amorphous In-Ga-Zn oxide (In:Ga:Zn = 2:1:3), O atom (bonded to 1 In, 1 Ga and 2 Zn; 2.65 Å from the defect) at an O vacancy holding one H (charge -1; as H on metal; the missing O was bonded to 1 In and 3 Zn; nearest metals In at 1.6 Å, Zn at 2.0 Å, Zn at 2.0 Å, Zn at 2.2 Å and Zn at 3.1 Å) by LAK on r2SCAN geometries (remark: such values missed their lab check; a learned potential made the glass; it may ionize in a larger cell; metals trap two of the electrons, and in HSE06 such forms are almost never as stable as charge +1; the sign means little, as η is near 1) -> C_Q(¹⁷O) 2.94 MHz
amorphous indium gallium oxide with an atomic In:Ga ratio of 1:2, O atom (bonded to 2 In and 2 Ga; 2.74 Å from the defect) at interstitial H (charge -1; as H on metal; nearest metals In at 1.8 Å, Ga at 2.3 Å, Ga at 2.5 Å, In at 3.0 Å and In at 3.1 Å) by HSE06 on r2SCAN geometries (remark: such values missed their lab check; a learned potential made the glass; usually not the lowest form at this charge) -> C_Q(¹⁷O) 2.17 MHz
In-Ga-Zn oxide (amorphous, 10:1:1 metal atomic ratio), O atom (of a hydroxyl; neighbours In at 2.30 Å (which has 6 O), In at 2.31 Å (6 O); H at 0.975 Å; 0.98 Å from the defect) at interstitial H (charge -1; as a hydroxyl; nearest metals In at 2.7 Å, In at 2.8 Å, Zn at 2.9 Å, In at 3.2 Å and In at 3.3 Å) by LAK on r2SCAN geometries (remark: such values missed their lab check; a learned potential made the glass; it may ionize in a larger cell; metals trap two of the electrons, and in HSE06 such forms are almost never as stable as charge +1; the sign means little, as η is near 1) -> C_Q(¹⁷O) -6.71 MHz, asymmetry parameter η of the electric field gradient tensor 0.86
amorphous In-Ga oxide (In:Ga = 1:5), O atom (bonded to 1 In and 2 Ga; to 1 In and 3 Ga without the defect; 3.50 Å from the defect) at interstitial H (charge -1; as a hydroxyl; nearest metals Ga at 2.4 Å, Ga at 2.6 Å, Ga at 2.7 Å, Ga at 2.7 Å and Ga at 2.8 Å) by DFT (r2SCAN) (remark: such values missed their lab check; a learned potential made the glass; metals trap two of the electrons, and in HSE06 such forms are almost never as stable as charge +1) -> C_Q(¹⁷O) 5.77 MHz, asymmetry parameter η of the electric field gradient tensor 0.44
amorphous In-Ga-Zn oxide (In:Ga:Zn = 1:3:6), O atom (bonded to 1 In, 1 Ga and 1 Zn at 1.82 to 2.06 Å) (the highest in coupling of 3 such), defect-free, quenched sample 7 by HSE06 on r2SCAN geometries (remark: such values missed their lab check; a learned potential made the glass) -> C_Q(¹⁷O) 5.84 MHz
amorphous In2O3, O atom (bonded to 4 In at 2.14 to 2.20 Å), defect-free, quenched sample 6 by DFT (r2SCAN) (remark: such values missed their lab check; a learned potential made the glass) -> C_Q(¹⁷O) 1.45 MHz, asymmetry parameter η of the electric field gradient tensor 0.46
amorphous indium zinc oxide with an atomic In:Zn ratio of 2:1, O atom (bonded to 3 In; 3.15 Å from the defect) at an O vacancy (charge +2; the missing O was bonded to 3 In; nearest metals In at 2.0 Å, In at 2.5 Å, In at 3.4 Å, In at 3.5 Å and In at 3.7 Å) by DFT (r2SCAN) (remark: such values missed their lab check; a learned potential made the glass) -> C_Q(¹⁷O) 5.33 MHz, asymmetry parameter η of the electric field gradient tensor 0.57
In-Ga-Zn oxide (amorphous, 1:4:1 metal atomic ratio), O atom (bonded to 2 Ga; to 3 Ga without the defect; 3.18 Å from the defect) at an O vacancy (charge 0; the missing O was bonded to 2 Ga; nearest metals Ga at 1.7 Å, Ga at 1.7 Å, Zn at 2.7 Å, Ga at 2.9 Å and Zn at 3.1 Å) by DFT (r2SCAN) (remark: such values missed their lab check; a learned potential made the glass; the sign means little, as η is near 1) -> C_Q(¹⁷O) 5.43 MHz, asymmetry parameter η of the electric field gradient tensor 0.97
amorphous gallium zinc oxide with an atomic Ga:Zn ratio of 5:1, O atom (bonded to 2 Ga and 1 Zn at 1.83 to 1.91 Å) (the lower in coupling of 2 such), quenched structure 6, no defects by DFT (r2SCAN) (remark: such values missed their lab check; a learned potential made the glass) -> C_Q(¹⁷O) 4.89 MHz, asymmetry parameter η of the electric field gradient tensor 0.51
amorphous indium zinc oxide with an atomic In:Zn ratio of 1:2, O atom (bonded to 3 In and 1 Zn; 3.94 Å from the defect) at an O vacancy holding one H (charge +1; as H on metal; the missing O was bonded to 4 Zn; nearest metals Zn at 1.9 Å, Zn at 1.9 Å, Zn at 2.0 Å, Zn at 2.5 Å and Zn at 3.5 Å) by DFT (r2SCAN) (remark: such values missed their lab check; a learned potential made the glass) -> C_Q(¹⁷O) -1.87 MHz, asymmetry parameter η of the electric field gradient tensor 0.89
amorphous gallium zinc oxide with an atomic Ga:Zn ratio of 1:1, O atom (bonded to 2 Ga and 1 Zn at 1.83 to 2.00 Å), quenched structure 5, no defects by DFT (r2SCAN) (remark: such values missed their lab check; a learned potential made the glass) -> C_Q(¹⁷O) 5.46 MHz, asymmetry parameter η of the electric field gradient tensor 0.51
In-Ga-Zn oxide (amorphous, 3:2:1 metal atomic ratio), O atom (bonded to 2 In and 2 Ga; 3.13 Å from the defect) at an O vacancy holding one H (charge +1; as H on metal; the missing O was bonded to 1 In, 1 Ga and 1 Zn; nearest metals Ga at 1.8 Å, In at 2.1 Å, Zn at 2.3 Å, Ga at 3.1 Å and In at 3.7 Å) by DFT (r2SCAN) (remark: such values missed their lab check; a learned potential made the glass) -> C_Q(¹⁷O) -3.10 MHz, asymmetry parameter η of the electric field gradient tensor 0.49
amorphous In-Ga-Zn oxide (In:Ga:Zn = 2:3:1), O atom (bonded to 2 Ga and 1 Zn; 3.90 Å from the defect) at an O vacancy with one H 2.0 Å away (charge -1; as H on metal; the missing O was bonded to 1 In and 2 Ga; the metals nearest to the vacant site are In at 1.5 Å, Ga at 2.0 Å, Ga at 2.6 Å, Zn at 3.3 Å and Ga at 3.4 Å) by DFT (r2SCAN) (remark: such values missed their lab check; a learned potential made the glass; it may ionize in a larger cell; metals trap two of the electrons, and in HSE06 such forms are almost never as stable as charge +1) -> C_Q(¹⁷O) 5.30 MHz, asymmetry parameter η of the electric field gradient tensor 0.61
amorphous Ga-Zn oxide (Ga:Zn = 2:1), O atom (bonded to 2 Ga and 1 Zn at 1.83 to 2.09 Å), defect-free, quenched sample 8 by HSE06 on r2SCAN geometries (remark: such values missed their lab check; a learned potential made the glass) -> C_Q(¹⁷O) -4.77 MHz
In-Ga-Zn oxide (amorphous, 3:1:1 metal atomic ratio), O atom (bonded to 2 In and 1 Ga; 2.56 Å from the defect) at an O vacancy holding one H (charge +1; as H on metal; the missing O was bonded to 2 In, 1 Ga and 1 Zn; nearest metals Ga at 1.7 Å, In at 2.2 Å, In at 2.3 Å, Zn at 2.7 Å and Ga at 3.2 Å) by DFT (r2SCAN) (remark: such values missed their lab check; a learned potential made the glass; includes a lasting rearrangement of the glass) -> C_Q(¹⁷O) 5.71 MHz, asymmetry parameter η of the electric field gradient tensor 0.25
amorphous gallium zinc oxide with an atomic Ga:Zn ratio of 1:2, O atom (bonded to 1 Ga and 3 Zn; to 1 Ga and 2 Zn without the defect; 2.39 Å from the defect) at an O vacancy (charge +2; the missing O was bonded to 1 Ga and 3 Zn; nearest metals Ga at 1.8 Å, Zn at 2.2 Å, Zn at 2.3 Å, Zn at 2.3 Å and Zn at 3.1 Å) by HSE06 on r2SCAN geometries (remark: such values missed their lab check; a learned potential made the glass) -> C_Q(¹⁷O) 2.96 MHz